DFT results

| Formula | Symmetry | Theory | Elastic constant C44 [GPa] | Poisson's ratio (Hill average) | Longitudinal speed of sound in a polycrystal [km/s] | Transverse speed of sound in a polycrystal [km/s] | Elastic Debye temperature [K] |
|---|---|---|---|---|---|---|---|
| Pd2Ag7 | P-31m | PET-OMat-S (machine-learned potential) | 25.57 | 0.365 | 3.675 | 1.695 | 220.5 |